Computed values

formula & symmetry & system & functional & remark & result \\
\hline
PrAlO3 & R-3c & at 300 K & r2SCAN & - & lattice thermal conductivity 8.4 W/(m K); isotopically pure lattice thermal conductivity 8.4 W/(m K); lattice thermal conductivity in 100 nm grains 6.8 W/(m K); lattice thermal diffusivity 2.9 mm²/s; isochoric heat capacity 2.86 MJ/(m³ K); heat capacity weighted anharmonic linewidth percent of frequency 2.2 \\
monoclinic CuZnGaSe3 & Cm & evaluated at temperature T = 600 K & r2SCAN & - & lattice thermal conductivity (a) 3.5 W/(m K); lattice thermal conductivity (b) 3.8 W/(m K); lattice thermal conductivity (c) 3.3 W/(m K) \\
monoclinic NaInW2O8 (sodium indium tungstate) & P2/c & evaluated at temperature T = 300 K & r2SCAN & - & lattice thermal conductivity 3.3 W/(m K); isotopically pure lattice thermal conductivity 3.3 W/(m K); lattice thermal conductivity in 100 nm grains 2.6 W/(m K); lattice thermal diffusivity 1.3 mm²/s; isochoric heat capacity 2.51 MJ/(m³ K); heat capacity weighted anharmonic linewidth percent of frequency 1.9 \\
orthorhombic VCr2Ga & Ama2 & evaluated at temperature T = 600 K & r2SCAN & metallic, and in good metals electrons carry most of the heat; the lattice part leaves out scattering by electrons, so may be too high & lattice thermal conductivity 8.3 W/(m K); isotopically pure lattice thermal conductivity 8.4 W/(m K); lattice thermal conductivity in 100 nm grains 6.9 W/(m K); lattice thermal diffusivity 2.9 mm²/s; isochoric heat capacity 2.89 MJ/(m³ K); heat capacity weighted anharmonic linewidth percent of frequency 0.64 \\
Ca3Mg2Fe(CO3)6 & P-1 & at 600 K & r2SCAN+U & - & lattice thermal conductivity 2.5 W/(m K); isotopically pure lattice thermal conductivity 2.5 W/(m K); lattice thermal conductivity in 100 nm grains 2.3 W/(m K); lattice thermal diffusivity 0.79 mm²/s; isochoric heat capacity 3.18 MJ/(m³ K); heat capacity weighted anharmonic linewidth percent of frequency 4.9 \\
BaCaGe & Pnma & at 300 K & r2SCAN & - & lattice thermal conductivity (a) 1.2 W/(m K); lattice thermal conductivity (b) 1.5 W/(m K); lattice thermal conductivity (c) 1.3 W/(m K) \\
monoclinic Cu2MnSnSe2S2 & C2 & evaluated at temperature T = 300 K & r2SCAN & - & lattice thermal conductivity 4.7 W/(m K); isotopically pure lattice thermal conductivity 4.7 W/(m K); lattice thermal conductivity in 100 nm grains 2.1 W/(m K); lattice thermal diffusivity 2.7 mm²/s; isochoric heat capacity 1.77 MJ/(m³ K); heat capacity weighted anharmonic linewidth percent of frequency 3.1 \\
tetragonal LaIn(AsO4)2 & I-4 & evaluated at temperature T = 300 K & r2SCAN & - & lattice thermal conductivity (a) 2.2 W/(m K); lattice thermal conductivity (b) 2.2 W/(m K); lattice thermal conductivity (c) 1.3 W/(m K) \\
tetragonal Cr2Al & I4/mmm & evaluated at temperature T = 600 K & r2SCAN & metallic, and in good metals electrons carry most of the heat; the lattice part leaves out scattering by electrons, so may be too high & lattice thermal conductivity (a) 28 W/(m K); lattice thermal conductivity (b) 28 W/(m K); lattice thermal conductivity (c) 22 W/(m K) \\
tetragonal LaUO2Cl2 & P4mm & evaluated at temperature T = 300 K & r2SCAN+U & - & lattice thermal conductivity 3.4 W/(m K); isotopically pure lattice thermal conductivity 3.4 W/(m K); lattice thermal conductivity in 100 nm grains 2.9 W/(m K); lattice thermal diffusivity 1.8 mm²/s; isochoric heat capacity 1.93 MJ/(m³ K); heat capacity weighted anharmonic linewidth percent of frequency 2.6 \\
hexagonal Cu6WSiS8 & P63mc & evaluated at temperature T = 300 K & r2SCAN & - & lattice thermal conductivity 5.5 W/(m K); isotopically pure lattice thermal conductivity 5.6 W/(m K); lattice thermal conductivity in 100 nm grains 2.2 W/(m K); lattice thermal diffusivity 2.8 mm²/s; isochoric heat capacity 1.99 MJ/(m³ K); heat capacity weighted anharmonic linewidth percent of frequency 2.2 \\
calcite-type cadmium carbonate & - & evaluated at temperature T = 600 K & r2SCAN & - & lattice thermal conductivity (a) 2.3 W/(m K); lattice thermal conductivity (b) 2.3 W/(m K); lattice thermal conductivity (c) 2.0 W/(m K) \\
monoclinic Sc2GeTe4 & C2/m & evaluated at temperature T = 300 K & r2SCAN+rVV10 & - & lattice thermal conductivity (a) 1.1 W/(m K); lattice thermal conductivity (b) 1.4 W/(m K); lattice thermal conductivity (c) 1.1 W/(m K) \\
rhombohedral MgTi2VO6 & R3 & evaluated at temperature T = 300 K & r2SCAN+U & - & lattice thermal conductivity (a) 12 W/(m K); lattice thermal conductivity (b) 12 W/(m K); lattice thermal conductivity (c) 13 W/(m K) \\
Zr3Pd4Bi4 & I-42m & at 300 K & r2SCAN & - & lattice thermal conductivity (a) 6.3 W/(m K); lattice thermal conductivity (b) 6.3 W/(m K); lattice thermal conductivity (c) 6.2 W/(m K) \\
MgNb4O10 & P1 & at 300 K & r2SCAN & - & lattice thermal conductivity (a) 6.3 W/(m K); lattice thermal conductivity (b) 6.6 W/(m K); lattice thermal conductivity (c) 5.3 W/(m K) \\
orthorhombic Ca2ZnSb2 & Ibam & evaluated at temperature T = 600 K & r2SCAN+rVV10 & - & lattice thermal conductivity 1.0 W/(m K); isotopically pure lattice thermal conductivity 1.0 W/(m K); lattice thermal conductivity in 100 nm grains 0.78 W/(m K); lattice thermal diffusivity 0.71 mm²/s; isochoric heat capacity 1.47 MJ/(m³ K); heat capacity weighted anharmonic linewidth percent of frequency 5.0 \\
rhombohedral Li4TaNb3O12 & R3 & evaluated at temperature T = 300 K & r2SCAN & - & lattice thermal conductivity 3.7 W/(m K); isotopically pure lattice thermal conductivity 3.7 W/(m K); lattice thermal conductivity in 100 nm grains 3.0 W/(m K); lattice thermal diffusivity 1.2 mm²/s; isochoric heat capacity 2.97 MJ/(m³ K); heat capacity weighted anharmonic linewidth percent of frequency 2.9 \\
orthorhombic HoGaO3 & Pnma & evaluated at temperature T = 600 K & r2SCAN & - & lattice thermal conductivity (a) 3.4 W/(m K); lattice thermal conductivity (b) 3.6 W/(m K); lattice thermal conductivity (c) 3.5 W/(m K) \\
tetragonal Zr2Pt2InSb & I-42d & evaluated at temperature T = 600 K & r2SCAN & - & lattice thermal conductivity (a) 6.5 W/(m K); lattice thermal conductivity (b) 6.5 W/(m K); lattice thermal conductivity (c) 6.1 W/(m K) \\
BaNi(SeO3)2 & C2/c & at 300 K & r2SCAN+U & - & lattice thermal conductivity (a) 1.1 W/(m K); lattice thermal conductivity (b) 1.6 W/(m K); lattice thermal conductivity (c) 1.6 W/(m K) \\
hexagonal K3SmGa3B12S12I & P6322 & evaluated at temperature T = 300 K & r2SCAN & - & lattice thermal conductivity (a) 0.36 W/(m K); lattice thermal conductivity (b) 0.36 W/(m K); lattice thermal conductivity (c) 0.67 W/(m K) \\
orthorhombic BaSrGeO4 & P212121 & evaluated at temperature T = 300 K & r2SCAN & - & lattice thermal conductivity 1.2 W/(m K); isotopically pure lattice thermal conductivity 1.2 W/(m K); lattice thermal conductivity in 100 nm grains 1.1 W/(m K); lattice thermal diffusivity 0.55 mm²/s; isochoric heat capacity 2.15 MJ/(m³ K); heat capacity weighted anharmonic linewidth percent of frequency 4.6 \\
Ag2MgGeS4 & I-4 & at 300 K & r2SCAN & - & lattice thermal conductivity (a) 0.71 W/(m K); lattice thermal conductivity (b) 0.71 W/(m K); lattice thermal conductivity (c) 0.60 W/(m K) \\